When zinc-blende InSb (F-43m) is calculated with PBE0, the theoretical band gap is 0.72 eV. In the lab, it shows a band gap of 0.17 eV (ZnS type, 298 K). When ZnHgS<sub>2</sub> (P2, no. 3) (-1.2% uniaxial strain parallel to [001]) is calculated with PBE, the theoretical band gap is 0.59 eV. We ran LDA on SnSi<sub>3</sub> (R3m, no. 160) and found that its theoretical band gap is 0.17 eV. When calcium lanthanum sulfide (CaLa<sub>2</sub>S<sub>4</sub>) (I-42d, no. 122) ((001)-plane biaxial strain: +1%) is calculated with HSE06@PBE, the theoretical band gap is 3.17 eV. In experiments on unstrained CaLa2S4 (Th3P4 type, I-43d), the band gap is 2.7 eV (powder).